* pair of bare Mo(110) and, as its reference, amorphous HfO2 with 6.7 OH/nm², initial uptake of MoCl5 after the inhibitor pyridine (100 Pa; a full layer wherever it stays), precursor pressure of 10 Pa: transition-state theory on rev-vdW-DF2//r²SCAN+rVV10 (no better than guessing on published processes) (remark: this method missed its lab check on sticking probabilities; first steps on ideal surfaces, not a film's selectivity; one patch of a glass that a learned potential made; the limits are for a further step that takes 1 s or no time; this approach missed its lab check on selectivity; uptake on HfO2 may be too high; uptake on Mo(110) may be too high) lower limit of log10 of the uptake-rate ratio Mo(110)/HfO2 at 400 °C -6.6, lower limit of log10 of the uptake-rate ratio Mo(110)/HfO2 at 550 °C -8.6, upper limit of log10 of the uptake rate on Mo(110) over that on HfO2 at 400 °C 0.0, upper limit of log10 of the uptake rate on Mo(110) over that on HfO2 at 550 °C 0.0